## a-SiO2 (4.1 OH/nm²), reaction C2F3O2* + H2 → CF3COOH + H* at a full inhibitor layer of CF3COOH (bound by CF3COOH + OH* → C2O2F3* + H2O; 3.4 per nm²), 1.45 nm² cell
r2SCAN+rVV10 results
remark: one patch of a glass that a learned potential made; the slab has a lower form
H–O separation at the saddle point for the bond that forms: 1.21 angstrom
H–Si separation at the saddle point for the bond that forms: 1.65 angstrom
H-H separation in the transition state, bond broken in the reaction: 0.99 angstrom
O–Si separation at the saddle point for the bond that breaks: 1.85 angstrom
lower bound on the imaginary frequency of the transition state: 734 cm⁻¹
zero-point correction to the activation energy measured from the separated reactants: 0.15 eV